When CsTlCrGeBr6 in I4/m is calculated with HSE06, the calculated band gap is 0.90 eV.

We ran HSE06 on Th$_{3}$IrH$_{4}$O$_{4}$ in #127 and found that its calculated band gap is 0.00 eV.